[PBEsol] tantalum sulfide TaS₂, 2D sheet, ΔL/L0 = +2.4% along the in-plane direction orthogonal to a shortest lattice vector, other dimensions clamped: work function = 6.0 eV
[r2SCAN+rVV10] ordered NbS₁.₅Te₀.₅, 2D sheet, uniaxially strained by -1.6% along a shortest lattice vector (remark: doubtful): work function = 5.9 eV